Computed values

| crystal | case | functional | mean N-V bond length between it and the substrate before the kick [Å] | initial Bader charge of the N recoil atom [e] | mean partial charge from Bader analysis on the vanadium attached to it before momentum transfer [e] |
|---|---|---|---|---|---|
| VN(100) surface without adsorbates | recoil ejection of N from the surface, momentum imparted along the outward normal to N lying 0.09 Å below the uppermost atom and held to the surface by 5 N-V bonds, 0.67 nm² surface cell at 0 K | DFT-r2SCAN | 2.07 | -1.59 | 1.62 |